## α-Al₂O₃, substitutional gallium on the aluminum site, charge +1, spin 1/2, about C1 symmetry, nucleus: Al with 6 O at 1.82 to 2.00 Å, 1.85 Å from the atom with the most spin
PBEsol on HSE06 geometries results
remark: the isotropic part lacks core polarization
²⁷Al Fermi contact coupling A_iso: -16.4 MHz
²⁷Al anisotropic hyperfine constant b (A∥ = a + 2b): 0.40 MHz

## monoclinic (P21/c) HfO2 with Yb on 6.25% of the cation sites and compensating vacancies on 1.56% of the O sites, stress-free, one quasi-random Hf30Yb2O63 cell
r2SCAN+rVV10 results
remark: not checked against measurements
ΔE vs. Pca2_1: -37.3 meV per formula unit

## Al3Ti (space group I4/mmm), (213) surface, outer planes as cut: Al/Ti/Al/Al at depths of 0.0/0.4/0.7/1.1 Å, axes: 3.8 × 3.8 × 8.6 Å
r2SCAN+rVV10//rev-vdW-DF2 results
remark: not checked against measurements
surface energy γ (at mid-range chemical potentials): 2.15 J/m²

## F on O's site in amorphous InGaZnO4 of low density (4.75 g/cm³), at an O site originally bonded to Ga at 1.86 Å, Zn at 1.96 Å, Zn at 2.00 Å, Zn at 2.07 Å
r²SCAN results
remark: a learned potential made the glass; not checked against measurements; one site in one model; in a larger cell the conduction band may take its electrons
(+/-) defect level below the bottom of the conduction band: -0.58 eV

## 2-atom tungsten cluster supported on the bare (101̄0) surface of wurtzite ZnO
r2SCAN+rVV10 results
remark: this method missed its lab check; reactions weren't searched for, so a lower one may exist
energy difference E(surface bonds broken) − E(lowest intact form): -2.25 eV

## H-terminated Si(100)-(2×1), one H per dimer atom, etch step (*Si)Si(OH)3 + H2O(g) + NH3(g) → *SiH + NH3(g) + Si(OH)4(g) (H2O breaking the last Si-Si back bond, with NH3 as the proton's relay; once the site has reacted with 2 H2O), periodic surface cell, 1.18 nm² in area
transition-state theory on HSE06-D3(BJ)//r2SCAN+rVV10 results
remark: r2SCAN+rVV10 missed its lab check on barriers
log10 k (k in s⁻¹) at 25 °C, starting from the adsorbed state: 0.8
log10 k (k in s⁻¹) at 250 °C, starting from the adsorbed state: 5.4
log10 k (k in s⁻¹) at 600 °C, starting from the adsorbed state: 7.8

## clean (110) facet of W, reaction Mo(NMe2)4 → Mo(NMe2)3* + NMe2* (Mo(NMe2)4 = tetrakis(dimethylamido)molybdenum) at a full inhibitor layer of bis(dimethylamino)dimethylsilane (bound by SiMe2(NMe2)2 → SiC4H12N* + C2H6N*; 1.3 per nm²), lateral cell area 1.48 nm², under 10 Pa of gas
transition-state theory on optB88-vdW//r2SCAN+rVV10 results
remark: not checked against measurements; a product has no bond to the surface, and might desorb; the inhibitors move aside, over an unknown barrier; the product can fall back, so it assumes a further step that takes 1 s; with estimated vibrations
log10 of the net rate per site in s⁻¹ at 150 °C, ignoring competing reactions: -27.3
log10 of the net rate per site in s⁻¹ at 250 °C, ignoring competing reactions: -25.0
log10 of the net rate per site in s⁻¹ at 350 °C, ignoring competing reactions: -23.8

## zinc-blende Si₀.₅Ge₀.₅ (space group F4̄3m), carbon at an interstitial site, an ordered alloy, charge +1, C2v symmetry, local vibrational mode: the 3rd highest of 4, mostly of atoms other than the defect's C
HSE06 at r2SCAN's lattice results
harmonic wavenumber for a supercell of 64 lattice sites with single-k-point sampling: 439 1/cm

## ZrO₂:Ba (Pca2₁, 6.25% cation-site substitution, 3.12% of O sites vacant for charge balance), (001) growth plane, -2% biaxial strain, disorder represented by a single quasi-random Zr₃₀Ba₂O₆₂ supercell
r2SCAN+rVV10 results
mean qB(Ba): 1.53 e
mean qB(Zr): 2.67 e
mean qB(O): -1.34 e

## the gas-phase protolysis PtCl2(CO)2 + (CH3)3CNH2 → Pt((CH3)3CNH)Cl(CO)2 + HCl
r2SCAN-D4//ωB97X-D3(BJ) results
remark: the same calculation in ωB97M-V missed its lab check on transition metals' reaction enthalpies
enthalpy of reaction at 298 K: 70.5 kJ/mol

## single gas-phase pair of neutral Ga and Y atoms, CM-frame energies, classical scattering off the repulsive wall of the lowest electronic state found
scalar-relativistic LDA results
remark: not checked against measurements
diffusion cross section at 100 eV: 4.23 Å²
diffusion cross section at 300 eV: 2.58 Å²
diffusion cross section at 1000 eV: 1.41 Å²
diffusion cross section at 3000 eV: 0.750 Å²

## N(CH₃)₂* decomposition to CH₃N* + CH₃* on an Al-terminated γ-TiAl(110) slab
r2SCAN+rVV10//rev-vdW-DF2 results
remark: not checked against measurements; the slab's lower magnetic state isn't used
reaction energy E_rxn, non-interacting separate adsorbates: -0.47 eV

## Si nitride Si-N bond cleavage by OH⁻ (Si(NH₂)F₂-NH₂ cluster, aqueous phase), explicit solvation by 3 further H2O, 1 mol dm⁻³ etchant, by an associative mechanism
r2SCAN-D4/SMD//B3LYP-D4 results
remark: this method missed its lab check
Gibbs energy ΔG of the post-reactive complex relative to the reactants at infinite separation (25 °C): -80.7 kJ/mol

## amorphous SiO₂ after drying, with exposed, strained Si and a free OH coverage of 1.4 per nm², (cyclopentadienyl)tris(dimethylamido)hafnium adsorbed, 1.45 nm² of surface per supercell
transition-state theory on optB88-vdW//r2SCAN+rVV10 results
remark: not checked against measurements; one patch of a glass that a learned potential made; the adsorbed molecule has a nearly broken bond; the slab has a lower form
activation energy of non-dissociative desorption at 250 °C (Arrhenius): 3.34 eV
base-10 logarithm of the rate constant for desorption of the intact molecule in s⁻¹ at 150 °C: -16.6
base-10 logarithm of the rate constant for desorption of the intact molecule in s⁻¹ at 250 °C: -8.9
base-10 logarithm of the rate constant for desorption of the intact molecule in s⁻¹ at 350 °C: -3.8
base-10 logarithm of the rate constant for desorption of the intact molecule in s⁻¹ at 450 °C: -0.1

## amorphous indium gallium zinc oxide with an atomic ratio of In:Ga:Zn = 5:1:6, Zn atom (bonded to 4 O; 1.91 Å from the defect) at an O vacancy (charge +2; the missing O was bonded to 2 In and 2 Zn; nearest metals Zn at 1.9 Å, In at 2.2 Å, In at 2.3 Å, Zn at 2.6 Å and Ga at 3.2 Å)
r²SCAN results
remark: such values missed their lab check; a learned potential made the glass
⁶⁷Zn quadrupolar coupling constant C_Q: 18.7 MHz
EFG tensor asymmetry: 0.28

## bare TiN(100), reaction [C5H7O2]* + Mo(PhEt)2 → [C5H7O2]Mo(PhEt)* + PhEt (Mo(PhEt)2 = bis(ethylbenzene)molybdenum) at a full inhibitor layer of acetylacetone (enol) (bound by Hacac → C5H7O2* + ½ H2; 3.4 per nm²), 1.78 nm² cell, gas at 10 Pa
transition-state theory on rev-vdW-DF2//r2SCAN+rVV10 results
remark: not checked against measurements; a higher saddle may lie on the way; from a constrained structure, not a true saddle; with estimated vibrations
Arrhenius Ea of the reaction from the adsorbed state at 250 °C: 4.38 eV
log10 of the first-order rate constant for reaction of the adsorbed species, in s⁻¹, at 250 °C: -29.4
decadic logarithm of the reaction probability per incident molecule at 250 °C: -43.2

## clean (110) facet of Mo, MoO2Cl2 adsorbed on a full inhibitor layer of methanethiol (bound by MeSH → CH3S* + ½ H2; 7.8 per nm²), 1.54 nm² of surface per supercell
r2SCAN+rVV10 results
remark: not checked against measurements; the adsorbed precursor is ionized, so this holds only at about one per cell
energy of molecular adsorption, with negative values meaning bound: -1.19 eV

## Co (space group Fm-3m)
r2SCAN on rescaled PBEsol geometries results
remark: not checked against measurements
area-normalized bulk ballistic conductance G_bal/A along [110] at 300 K: 1.30 ×10¹⁵ S/m²

## dissociation of adsorbed PH₃ into adsorbed PH₂ and H on the Ni/Si-terminated NiSi(111) surface
r2SCAN+rVV10//rev-vdW-DF2 results
remark: not checked against measurements
reaction energy E_rxn, non-interacting separate adsorbates: -1.05 eV

## Ce-doped polar orthorhombic ZrO₂ (Pca2₁) with Ce on 6.25% of cation sites, no applied stress, one SQS realization with cell contents Zr₃₀Ce₂O₆₄
GGA-PBEsol results
remark: not checked against measurements
calculated Eg (counting any defect levels): 2.09 eV

## clean strained Si(001)-(2×1), ε∥ = −1.5%, reaction Al (adatom) + Si (top layer) → Al (top layer) + Si (adatom) (an adatom's exchange into the top layer), slab model with a 2.29 nm² lateral cell
RPBE//r2SCAN+rVV10 results
remark: not checked against measurements
ΔE_rxn: 0.43 eV
ΔE to the best-site product found: 0.17 eV

## amorphous Si3N4 with 4.3 NH2 and 4.3 NH per nm², reaction [C5H7O2]* + Mo(C6H6)2 → [C5H7O2]Mo(C6H6)* + C6H6 at a full inhibitor layer of acetylacetone (enol) (bound by Hacac + NH2* → C5H7O2* + NH3; 3.4 per nm²), less one molecule per cell,, 1.16 nm² cell
rev-vdW-DF2//r2SCAN+rVV10 results
remark: not checked against measurements; a structure isn't fully relaxed; its edge-sharing tetrahedra may be unusually reactive; one patch of a glass that a learned potential made; the slab has a lower form
reaction energy between isolated reactants and isolated products: 0.35 eV

## ZnF + Br⁻ channel of DEA to gaseous ZnFBr
B2GP-PLYP-D3(BJ)//ωB97X-D3(BJ) results
remark: not checked against measurements
minimum energy thermochemically required for the reaction at 0 K: 0.55 eV

## Si dangling bond with three C neighbors and an added F atom near the polar 4H-SiC/SiO₂ interface, depth 0.8 Å in the 4H-SiC, SiO₂ on Si-face (0001), interface 1
HSE results
remark: one site in one model; shallow levels aren't counted; a lower structure may be missing
stable net charge throughout the forbidden gap of the 4H polytype of SiC: 0.00 e